Computed values

| Crystal | Case | Functional | Remark | Result |
|---|---|---|---|---|
| gas-phase reaction SiMe3(tBu) → SiHMe3 + Me2C=CH2 | - | ωB97M(2)//PBE0-D3(BJ) | not checked against measurements | ΔH_rxn at 298 K 105.2 kJ mol⁻¹ |
| the gas-phase reaction NH2CH2CH2NH2 → CH2CHNH2 + NH3 | - | PBE0-D3(BJ) | not checked against measurements | ΔrH(298 K) 36.8 kJ mol⁻¹; reaction entropy at 298 K and 1 bar 155 J/(mol K) |
| gas-phase reaction Ru(EtCp)Et(CO)2 + SiH4 → Ru(EtCp)H(CO)2 + SiH3Et | - | CCSD(T)//PBE0-D3(BJ) | not checked against measurements | ΔH_rxn at 298 K -56.3 kJ mol⁻¹ |
| gas-phase reaction ZrCl3 → ZrCl2 + Cl | - | ωB97M-V//PBE0-D3(BJ) in PySCF | not checked against measurements; a ground state's spin is unsure | ΔrH(298 K) 512.2 kJ mol⁻¹ |
| gas-phase reaction Zn(C2H5)(hfac) → Zn(hfac) + C2H5 | hfac: hexafluoroacetylacetonate | ωB97M-V//PBE0-D3(BJ) | not checked against measurements | ΔrH(298 K) 286.9 kJ mol⁻¹ |
| silylation channel of the gas-phase Al(CH3)2Cl + SiH2Cl2 reaction leading to Al(SiHCl2)(CH3)Cl + CH4 | - | CCSD(T)//ωB97X-D3(BJ) | not checked against measurements | ΔrH(298 K) 2.6 kJ mol⁻¹ |
| the gas-phase ligand exchange Al(CH3CH(CH3)O)(CH3)2 + SiH2Cl2 → Al(CH3)2Cl + SiH2ClOCH(CH3)2 | - | PW6B95-D3(BJ)//ωB97X-D3(BJ) | not checked against measurements | ΔrH(298 K) -44.3 kJ mol⁻¹ |
| gas-phase silylation Ru(C2H5)Cp(CO)2 + SiH4 → Ru(C2H5)(SiH3)(CO)2 + CpH | - | PBE0-D3(BJ)//ωB97X-D3(BJ) (ωB97X-V for some structures) | not checked against measurements | ΔrH(298 K) 127.2 kJ mol⁻¹ |
| reaction of WOCl4 with HI to form WOCl3I and HCl in the gas phase | - | r2SCAN-D4//ωB97X-D3(BJ) | the same calculation in ωB97M-V missed its lab check on transition metals' reaction enthalpies | ΔrH(298 K) 11.5 kJ mol⁻¹ |
| the gas-phase protolysis AlF3 + N2H4 → Al(NH2NH)F2 + HF | - | ωB97M-V//ωB97X-D3(BJ) | - | ΔrH(298 K) 64.0 kJ mol⁻¹; reaction free energy ΔG at 100 °C and 1 bar 67.3 kJ mol⁻¹; reaction free energy ΔG at 200 °C and 1 bar 67.8 kJ mol⁻¹; reaction free energy ΔG at 300 °C and 1 bar 68.1 kJ mol⁻¹; reaction free energy ΔG at 400 °C and 1 bar 68.2 kJ mol⁻¹ |
| the gas-phase reaction CoCl2 → CoCl + Cl | - | CCSD(T)//PBE0-D3(BJ) | a large T1 diagnostic | ΔrH(298 K) 427.7 kJ mol⁻¹ |
| gas-phase reaction Al(iPr-amd)(CH3)2 → Al(CH3CH(CH3)NC(CH3)NCHCH3)(CH3)2 + CH3 | iPr-amd: N,N'-diisopropylacetamidinate | ωB97M(2)//PBE0-D3(BJ) | not checked against measurements | ΔrH(298 K) 332.6 kJ mol⁻¹ |
| the gas-phase reaction TiCl4 + cyclo[CH2SiH2CH2SiH2] → Ti(CH2SiH2CH2SiH2Cl)Cl3 | second reactant: a molecular model of a carbosilane ring of two Si; surface modeled: a low-k organosilicate | CCSD(T)//ωB97X-D3(BJ) | not checked against measurements | ΔrH(298 K) -45.6 kJ mol⁻¹ |
| the gas-phase reaction In(OEt) → In(OH) + C2H4 | - | ωB97M(2)//PBE0-D3(BJ) | not checked against measurements | ΔH_rxn at 298 K 53.0 kJ mol⁻¹ |
| gas-phase addition of N2H4 to WOF4 to form W(NH2NH)(OH)F4 | - | r2SCAN-D4//ωB97X-D3(BJ) | not checked against measurements | ΔrH(298 K) -47.2 kJ mol⁻¹ |
| gas-phase reaction CH3CHCO → CH3CH + CO | - | r2SCAN+rVV10//PBE0-D3(BJ) | not checked against measurements | ΔrH(298 K) 314.4 kJ mol⁻¹ |
| gas-phase reaction GeH3(OMe) → GeH4 + HCHO | - | r2SCAN-D4//PBE0-D3(BJ) | not checked against measurements | ΔH_rxn at 298 K 107.6 kJ mol⁻¹ |
| gas-phase abstraction Si(CH3)3(N(CH3)2) + CH3 → Si(CH2)(CH3)2(N(CH3)2) + CH4 | - | PW6B95-D3(BJ)//ωB97X-D3(BJ) | - | ΔrH(298 K) -19.2 kJ mol⁻¹ |
| gas-phase reaction SiF(CH3)3 → Si(CH2)(CH3)2 + HF | - | r2SCAN+rVV10//PBE0-D3(BJ) | not checked against measurements | ΔrH(298 K) 374.1 kJ mol⁻¹ |
| gas-phase reaction Al(C2H5)2(dmap) → Al(CH3N(CH2)CH2CH(CH3)O)(C2H5) + C2H6 | dmap: 1-dimethylamino-2-propoxide | ωB97M(2)//PBE0-D3(BJ) | not checked against measurements | ΔrH(298 K) 94.7 kJ mol⁻¹ |
| the gas-phase reaction P(NEtMe)3 → PH(NEtMe)2 + MeN=CHMe | - | PBE0-D3(BJ) | not checked against measurements | ΔH_rxn at 298 K 98.3 kJ mol⁻¹; reaction entropy at 298 K and 1 bar 190 J/(mol K) |
| the gas-phase oxidative addition Rh(C2H4)Cp + CH3OH → RhH(C2H4)(CH3O)Cp | - | r2SCAN-D4//ωB97X-D3(BJ) | the same calculation in ωB97M-V missed its lab check on transition metals' reaction enthalpies | ΔrH(298 K) -61.0 kJ mol⁻¹ |
| gas-phase protolysis Ir(acac)(CO)2 + N2H4 → Ir(NH2NH)(CO)2 + Hacac | Hacac: acetylacetone (enol), acac: acetylacetonate | PBE0-D3(BJ)//ωB97X-D3(BJ) | the same calculation in ωB97M-V missed its lab check on transition metals' reaction enthalpies | ΔrH(298 K) 68.0 kJ mol⁻¹ |
| gas-phase reaction Al(N(CH3)2)2(CH3O) → AlH(N(CH3)2)2 + HCHO | - | r2SCAN+rVV10//PBE0-D3(BJ) | not checked against measurements | ΔrH(298 K) 217.8 kJ mol⁻¹ |
| gas-phase HI activation by PtCl2(CO)2 through oxidative addition to yield PtHCl2I(CO)2 | - | CCSD(T)//ωB97X-D3(BJ) | the same calculation in ωB97M-V missed its lab check on transition metals' reaction enthalpies | ΔrH(298 K) 63.3 kJ mol⁻¹ |
| the gas-phase reaction Al(N(CH3)2)2(Me-amd) → Al(CH3NC(CH2)NCH3)(N(CH3)2) + HN(CH3)2 | Me-amd: N,N'-dimethylacetamidinate | PBE0-D3(BJ) | not checked against measurements | ΔrH(298 K) 224.0 kJ mol⁻¹; reaction entropy at 298 K and 1 bar 149 J/(mol K) |
| gas-phase reaction Li(acac) + H2O → Li(OH) + Hacac | acac: acetylacetonato | ωB97M-V//PBE0-D3(BJ) | not checked against measurements | ΔH_rxn at 298 K 145.1 kJ mol⁻¹; ΔG (298 K, 1 bar) 139 kJ mol⁻¹; ΔG (500 K, 1 bar) 135 kJ mol⁻¹; ΔG (700 K, 1 bar) 131 kJ mol⁻¹ |
| the gas-phase insertion WOCl4 + SiF2 → WO(SiClF2)Cl3 | - | PW6B95-D3(BJ)//ωB97X-D3(BJ) | the same calculation in ωB97M-V missed its lab check on transition metals' reaction enthalpies | ΔrH(298 K) -158.6 kJ mol⁻¹ |
| the gas-phase oxidative addition Rh(CH2CHCH2)(CO)2 + HCl → RhH(CH2CHCH2)Cl(CO)2 | - | r2SCAN-D4//ωB97X-D3(BJ) | the same calculation in ωB97M-V missed its lab check on transition metals' reaction enthalpies; the path may end in a higher isomer of the product | ΔrH(298 K) -30.1 kJ mol⁻¹ |
| gas-phase addition of Si2H6 to WO2Cl2 to form W(SiH3O)2Cl2 | - | PW6B95-D3(BJ)//ωB97X-D3(BJ) | not checked against measurements; strong spin-orbit coupling is left out | ΔrH(298 K) -73.8 kJ mol⁻¹ |
| gas-phase reaction B(OiPr)3 + NH3 → B(NH2)(OiPr)2 + iPrOH | - | ωB97M-V//PBE0-D3(BJ) | not checked against measurements | ΔH_rxn at 298 K 41.2 kJ mol⁻¹; ΔG (298 K, 1 bar) 27 kJ mol⁻¹; ΔG (500 K, 1 bar) 15 kJ mol⁻¹; ΔG (700 K, 1 bar) 3 kJ mol⁻¹ |
| the gas-phase reaction SiI3CH2CHCH2 → SiI2CH2CHCH2 + I | - | rev-vdW-DF2//PBE0-D3(BJ) | not checked against measurements | ΔrH(298 K) 274.7 kJ mol⁻¹ |